Calculated properties

orthorhombic Hf1 O2 (space group Pca2$_1$, orthorhombic), Mg replacing Hf adjacent to N replacing O, most favourable atomic arrangement for each defect charge by HSE06 hybrid DFT (remark: the supercell may bias an open shell's anisotropy; not checked against measurements) -> slope of the formation energy with tensile biaxial strain in the (001) plane (charge +2, Fermi level at the valence band top) -57 meV/%, slope of the formation energy with tensile strain under uniaxial stress along [100] (charge +2, Fermi level at the valence band top) -16 meV/%